Computed values

Compound & Symmetry & Case & Theory & Remark & on-site force constant of Sr along the softest direction [eV/Å²] & Sr self-force constant in the principal direction of intermediate stiffness [eV/Å²] & on-site IFC of Sr (stiffest axis) [eV/Å²] \\
\hline
IGZO & R3m & Sr substituting for Zn, ordered model, neutral & HSE06 & its small supercell probably lowers the symmetry & 11.5 & 11.7 & 17.3 \\